With AM05, we obtain for Cr3Si-type triniobium aluminide a DOS near E_F (about ±0.4 eV) of 1.283 states/eV per atom.
With vdW-DF-C09, we obtain for Bi2NiPt (space group P-3m1, trigonal) a Θ_D (elastic) of 194.5 K.
With hybrid DFT (HSE06), we obtain for Tl2HgSe2 (space group Pbam) a computed direct band gap of 1.609 eV.
With hybrid DFT (HSE06), we obtain for the (0001) surface of VSn2 (space group P6222) (7.3 Å film) a computed band gap of 0.0 eV.
With DFT (r2SCAN), we obtain for a neutral vacancy on the P sublattice (V_P) (site 2 of 7) in AlAsIn7P7 (space group Pm, monoclinic) (simulation box of 32 atoms) (remark: doubtful) a total spin moment m_s of the cell of 0.444 μB and a largest local spin magnetic moment μ_spin of 0.045 μB.
With DFT (PBEsol), we obtain for Al2Pt8Rh (space group C2/m, monoclinic) a DOS near E_F (about ±0.4 eV) of 0.841 states/eV per atom.
With DFT (r2SCAN), we obtain for Bi incorporated on the Pt sublattice (Bi_Pt) (next to 1 S, 2 Se and 3 Te) in Pt2S2SeTe (space group Cm, monoclinic) (substitution level 1/12) (remark: doubtful: it includes the strain energy of another functional's geometry) a substitution energy of 1.5 eV.
Calculations on the (11-20) surface of HfTa2NbC4 (space group R3m) (4.8 Å film) with HISS yield an E_vac − E_F of 3.9 eV.